DFT results

A surface Mg atom (bonded to 3 O, and to F of the adsorbate; 0.6 Å above the adsorbate-free surface's top heavy atom) beside reacted F2 (split into 2 × F (on Mg)) on clean MgO(100) surface (coverage 0.71 × 10¹⁴ cm⁻²) was studied in PBEsol ΔSCF on r²SCAN+rVV10 geometries (remark: its lab check passed, but had no case like this; its calibration, in a metal, may not carry over; other products may be lower), where its Mg 2p3/2 core-electron binding energy (CEBE) from the adsorbate-free substrate's vacuum level on a scale anchored to one measured line equals 54.21 eV.